First-principles data

## Mg3CdF8 (space group P2/m), neutral Mg vacancy (site 2 of 2), 24-atom cell, from the pure elements
DFT (PBEsol) results
defect formation energy: 12.94 eV